Calculated properties

B3PW91 gives AgCaTeBr (space group R3̄m, No. 166) a calculated energy gap of 3.0 eV.
evGW0@PBEsol gives MgZrSi2O7 (space group C2) a calculated energy gap of 7.5 eV.
HISS gives Al₃Cu₄ (space group R3, No. 146) a calculated energy gap of 0.0 eV. In the lab, Al3Cu4 (monoclinic) shows a band gap of 0 eV (metallic, no gap).
HSE06 predicts that AgMgBa (space group P4/nmm, No. 129) has a calculated energy gap of 0.0 eV.
PBEsol+DMFT gives GaNiZr₄N₂ (space group P6̄m2, No. 187) (at the lattice parameters of Ti₄NiGaN₂) a calculated energy gap of 0.0 eV.
MS-B86bl predicts that Sr4GaSi3 (space group Pmm2) (-1% uniaxial strain along [001]) has a calculated energy gap of 0.0 eV.
MS1 predicts that Ru₃Re (space group P6₃/mmc, No. 194) has a calculated energy gap of 0.0 eV.
revTPSS predicts that ZnCuSn2O6 (space group R3) has a calculated energy gap of 0.0 eV.